hexagonal Sr(OH)₂ in No. 186 by HSE => calculated VBM–CBM gap 5.40 eV